DFT results

| crystal | symmetry | case | method | remark | result |
|---|---|---|---|---|---|
| ScSe$_{2}$ | - | (001) film, ≈10-Å-thick layer | HSE | - | computed VBM–CBM gap 1.80 eV |
| CuSnSb | F-43m | (110) surface, 4.6 Å film | TASK | - | workfunction 4.26 eV |
| Hf3Cu | P4/mmm | (110) surface, 11.0 Å film | WC | doubtful: it includes the strain energy of another functional's geometry | surface energy 1.94 J m-2 |
| Mn$_{2}$AlSi(100) surface | I4/mmm | 7.5 Å thick | SOGGA | - | workfunction 4.56 eV |
| Pd5Ag3 | Fmmm | (110) surface, 4.5 Å film | HSE | - | workfunction 4.93 eV |
| Nb$_{4}$GeSe$_{8}$ | F$\bar{4}$3m | - | GGA-PBEsol | without LO-TO splitting | ω$_{max}$(Γ) 295 cm-1 |
| Y$_{8}$FeGa$_{2}$(110) surface | C2/m | 9.5 Å thick | r2SCAN+rVV10 | - | surface energy 1.16 J m-2 |
| Cs$_{2}$NiP$_{2}$S$_{6}$ | P2$_{1}$/c | - | r2SCAN+rVV10 | - | largest atomic spin magnetic moment 1.454 μ_B |
| (010)-oriented K2 Rb1 Sb3 Sn1 surface | #8 | t_film = 10.8 Å | HISS+SOC | - | computed VBM–CBM gap 0.00 eV |
| CoPtB2 | C2/m | - | r²SCAN | - | computed VBM–CBM gap 0.00 eV |
| Pb$_{2}$AsI | R3m | S$_{As}$ center, 1 in every 7 substituted | PET-OMat-S (machine-learned potential) | - | substitution energy -0.60 eV |
| La$_{6}$AgIn$_{5}$ | Cmmm | - | r²SCAN | - | cell volume per atom 30.7 Å³/atom |
| Pb4S3Se | Pmmn | (100) surface, 10.5 Å film | PET-OMAD-S (machine-learned potential) | - | surface energy 0.54 J m-2 |
| HfSn$_{2}$S$_{2}$Te$_{3}$Se | Cm | - | rev-vdW-DF2 | - | formation energy per atom -0.60 eV atom⁻¹ |
| Ca$_{2}$Pt$_{3}$InAl$_{4}$ | P$\bar{4}$m2 | In$_{i}^{0}$ center, 30-atom simulation cell, with respect to the elemental phases | optB88-vdW | doubtful: it includes the strain energy of another functional's geometry | E$_{f}$ 1.82 eV |
| BaZnSe$_{2}$ | Pnma | - | PET-MAD-S 1.6 (machine-learned potential) | - | cell volume per atom 29.4 Å³/atom |
| Ti$_{2}$Si$_{3}$C$_{5}$ | Imm2 | - | r²SCAN | - | computed max. energy gap near E$_{F}$ 1.154 eV; computed gap between the highest occupied and lowest unoccupied levels 1.154 eV |
| Co$_{3}$CuAl$_{3}$ | R3m | Hg$_{Al}$ center (next to 6 Al and 6 Co), x_Hg = 16.7% | r²SCAN | - | D(E) averaged from about 0.4 eV below to about 0.4 eV above E$_{F}$ 0.621 states/eV per atom; largest atomic spin magnetic moment 1.961 μ_B |
| LaAgInGa | F-43m | (110) surface, 5.0 Å film | HSE12+SOC | - | E$_{vac}$ − E$_{CBM}$ 3.43 eV |
| Pb$_{4}$Sn$_{2}$S$_{2}$TeSe$_{3}$ | Amm2 | - | GGA-PBEsol | doubtful: the cell and its end members may not have kept one structure | alloy formation enthalpy from the I4/mmm parent compounds Pb$_{2}$SnSSe$_{2}$ and Pb$_{2}$SnSTe$_{2}$ 12.14 meV/atom |
| CdI$_{2}$ | P$\bar{3}$m1 | Se$_{I}$ center (site 2 of 5), 1 in every 30 substituted | r2SCAN+D3(BJ) | - | lattice parameter a 4.258 Å; cell length c 34.45 Å; average bond length at the dopant site (3 nearest neighbors) 2.728 Å; ΔV/V (per-atom volumes) -0.413 % |
| CoPt$_{2}$Ni(100) surface | I4/mmm | 5.7 Å thick | r2SCAN+rVV10 | - | computed VBM–CBM gap 0.00 eV |
| InGa$_{5}$P$_{4}$As$_{2}$ | C222 | - | HSE | - | computed max. energy gap near E$_{F}$ 1.882 eV; computed gap between the highest occupied and lowest unoccupied levels 1.882 eV |
| Au$_{6}$In | P4/mmm | - | vdW-DF3-opt2 | - | D(E) averaged from about 0.4 eV below to about 0.4 eV above E$_{F}$ 0.333 states/eV per atom |
| Zr$_{3}$S$_{2}$Te$_{4}$ | P3m1 | Bi$_{Zr}$ center (site 2 of 3), 1 in every 12 substituted | r2SCAN+D3(BJ)-ATM | - | D(E) averaged from about 0.4 eV below to about 0.4 eV above E$_{F}$ 0.184 states/eV per atom |
| Hf$_{2}$TiRh$_{3}$(110) surface | P4/mmm | 8.7 Å thick | HSE | - | D(E) averaged from about 0.2 eV below to about 0.2 eV above E$_{F}$ 0.438 states/eV per atom |
| RbCaCO3F | P-6m2 | (11-20) surface, 12.8 Å film | GAM | doubtful: it includes the strain energy of another functional's geometry | surface energy 0.44 J m-2 |
| Fe$_{2}$Ga$_{2}$S$_{5}$ | P6$_{3}$/mmc | sheet, 2 ML | r²SCAN | not the ground state | workfunction 4.19 eV |
| Ta$_{2}$V$_{3}$Co | R$\bar{3}$m | Va$_{V}^{0}$ center, 24-atom simulation cell, with respect to the elemental phases | rev-vdW-DF2 | doubtful: it includes the strain energy of another functional's geometry | E$_{f}$ 2.54 eV |
| MgRh2Al | P4/mmm | (110) surface, 10.6 Å film | WC | doubtful: it includes the strain energy of another functional's geometry | surface energy 2.15 J m-2 |
| Ti3Mo2Zn | P4/mmm | - | HSE | - | computed VBM–CBM gap 0.00 eV |
| SnSi$_{11}$ | Pm | - | HSE | - | computed max. energy gap near E$_{F}$ 0.789 eV; computed gap between the highest occupied and lowest unoccupied levels 0.789 eV |